| crystal | symmetry | system | method | remark | result |
|---|---|---|---|---|---|
| γ-indium(II) selenide | - | Co interstitial | DD-RSH-CAM | a lower state may be missing; this method missed its lab check on levels | zero-phonon line energy E_ZPL for capture of a hole by the defect with charge +1 1.05 eV; E_rel (h⁺ capture at q = +1) 0.19 eV; PL peak position for radiative hole capture by the +1 charge state 0.86 eV; emission FWHM at 300 K for hole capture in charge state +1 0.24 eV |
| BN (boron nitride) | F-43m | Si interstitial, most stable configuration on the diffusion path | DFT (r2SCAN) | a rival form or path lies close; not checked against measurements | minimum principal component of the elastic dipole tensor, charge state +2, Fermi level at the valence band maximum (positive for expansion) 35.6 eV; median eigenvalue of P_ij for q = +2 and E_F = E_v (positive = lattice expansion) 36.6 eV; highest principal component of the elastic dipole tensor, P_max (charge state +2, Fermi level at the valence band maximum, positive for expansion of the host) 63.4 eV |
| clean TiN(100) surface | - | etch step CH3Cl(g) → CH3 (on 1 Ti) + Cl (on 1 Ti) (CH3Cl breaking its C-Cl bond), in-plane supercell area: 1.16 nm2 | transition-state theory on rev-vdW-DF2//r2SCAN+rVV10 | not checked against measurements; its electronic state is in doubt | log10 of the rate of passing over the activation barrier in s⁻¹ per available site, gas reactant at 1 Torr, 25 °C 3.4; log10 of the rate of passing over the activation barrier in s⁻¹ per available site, gas reactant at 1 Torr, 250 °C 3.3; log10 of the rate of passing over the activation barrier in s⁻¹ per available site, gas reactant at 1 Torr, 600 °C 3.4; log10 of the rate constant (s⁻¹) from the adsorbed state at 25 °C 7.0; log10 of the rate constant (s⁻¹) from the adsorbed state at 250 °C 9.7; log10 of the rate constant (s⁻¹) from the adsorbed state at 600 °C 11.2 |
| Rh_i in amorphous MgAl2O4 | - | charge state +1, averaged over cells | DFT (r2SCAN) | a learned potential made the glass | Bader charge of Rh at the start of migration 0.53 e; M_tot (initial state of migration) 2 Bohr magnetons; nearest-neighbor distance of Rh in the initial state of migration 2.23 Å; E_strain(IS) of the amorphous host, migration 0.58 eV |
| N2O adsorbed on hydroxylated rutile SnO2(110), with 4.7 terminal OH and 4.7 bridging OH per nm² | - | coverage 0.78 per nm², intact | HSE06-D3//r2SCAN+rVV10 | not checked against measurements; depends on the slab's thickness | electronic adsorption energy ΔE_ads, exothermic negative -0.27 eV |
| RhCl(CO)* dissociation to RhCl* + CO* on CO-precovered Rh(211) (5.6 CO nm⁻²) | - | periodic surface cell of 1.07 square nanometres | rev-vdW-DF2 | this method missed its lab check on clean surfaces' barriers; an adsorbed state may be short-lived; the saddle has no imaginary mode on a rigid slab; the saddle is mainly another motion than the bond's breaking | transition-state energy relative to the adsorbed reactant 0.15 eV |
| m-zirconium(IV) oxide | - | complex of Ga incorporated on the Zr sublattice and Ta incorporated on the Zr sublattice, charge -1, spin 1/2, about C1 symmetry, nucleus: Zr with 7 O at 2.04 to 2.28 Å, 3.42 Å from the atom with the most spin | hybrid DFT (HSE06) | not checked against measurements | C_Q(⁹¹Zr) -22.0 MHz; η_EFG 0.32 |
| m-Hf0.5Zr0.5O2 (010) slab in vacuum (P21/c, 6 cation layers) | - | ordering: alternating Hf/Zr planes, surface substitution: O → 2 F, substitutions per face per cell: 2, cell area: 27 Å² | HSE06 on r2SCAN+rVV10 geometries | this method missed its lab check; the k-mesh can miss a band edge | IE from the bulk valence band edge (higher-E_vac face) 9.89 eV; ionization energy from the bulk VBM at the surface with the lower vacuum level 8.98 eV |